Simulation summary

Calculations on PtPdMnO6 [P-31m] with HSE (remark: not the ground state; doubtful: it includes the strain energy of another functional's geometry) yield a configurational energy (P312 ordering taken as zero) of 6.258 meV per atom.

With SCAN, we obtain for CsSnBiBr6 [P-31m] (remark: doubtful: it includes the strain energy of another functional's geometry) a configurational energy (P312 ordering taken as zero) of 63.17 meV per atom.

With LDA+U, we obtain for VBaAsO6 [P-31c] (remark: doubtful: it includes the strain energy of another functional's geometry) a configurational energy (P312 ordering taken as zero) of -0.041 meV per atom.

With DFT-LDA, we obtain for WTiZrTe6 [P-31c] (remark: doubtful: it includes the strain energy of another functional's geometry) a configurational energy (P312 ordering taken as zero) of -0.526 meV per atom.

With PET-MAD-S 1.6+D3(BJ) (machine-learned potential), we obtain for Na2TeF6 [P-31m] (P-31m order with 67% unlike pairs) a configurational energy (P312 ordering taken as zero) of -26.88 meV per atom.

With TM, we obtain for SnTaVS6 [P-31m] (remark: not the ground state; doubtful: it includes the strain energy of another functional's geometry) a configurational energy (P312 ordering taken as zero) of 24.99 meV per atom.

Calculations on GaCoRbF6 [P-31c] with WC (remark: doubtful: it includes the strain energy of another functional's geometry) yield a configurational energy (P312 ordering taken as zero) of -0.064 meV per atom.

With TM, we obtain for TiCdTeO6 [P-31m] (remark: doubtful: it includes the strain energy of another functional's geometry) a configurational energy (P312 ordering taken as zero) of 198.0 meV per atom.

Calculations on ZrYSbO6 [P-31c] with rSCAN (remark: doubtful: it includes the strain energy of another functional's geometry) yield a configurational energy (P312 ordering taken as zero) of -3.101 meV per atom.

With r²SCAN, we obtain for HgLiCsF6 [P-31m] (remark: doubtful: two programs disagree under PBEsol) a configurational energy (P312 ordering taken as zero) of 121.8 meV per atom.